Within LDA, a substitutional Au impurity at the Ni site (AuNi) (next to 12 Al) in Ni₃Al₈ (C2/m) (1 in 9) (remark: doubtful: it includes the strain energy of another functional's geometry) is found to have a substitutional energy of 0.59 eV. Within PBEsol, a substitutional B impurity at the Ge site (BGe) in zinc germanate (I4₁/amd) (1 in 4) is found to have a substitutional energy of 1.37 eV. Within HSE06, a substitutional Pb impurity at the Sn site (PbSn) (site 3 of 4) in La₃Ru₂Sn₇ (P2/m) (1 in 14) is found to have a substitutional energy of 0.56 eV. A substitutional Ni impurity at the Cu site (NiCu) in CuGa₅ (I4/mcm) (1 in 4) was studied in r²SCAN, where its substitutional energy equals -1.11 eV. K substituting for Rb in RbICl (P-1) (1 in 10) was studied in r²SCAN (remark: doubtful: it includes the strain energy of another functional's geometry), where its substitutional energy equals 0.06 eV. Within r²SCAN+D3(BJ)-ATM+SOC, a substitutional N impurity at the S site (NS) (site 1 of 2) in 4Hb-tantalum disulfide (1 in 24) is found to have a substitutional energy of 0.66 eV. A substitutional Si impurity at the Al site (SiAl) in YAlGeO₅ (Pbam) (1 in 4) was studied in r²SCAN+D3(BJ), where its substitutional energy equals 3.49 eV. A substitutional Te impurity at the Se site (TeSe) in Co₂AuSe₄ (I4₁/amd) (1 in 16) was studied in PET-OMat-S (machine-learned potential), where its substitutional energy equals 0.23 eV.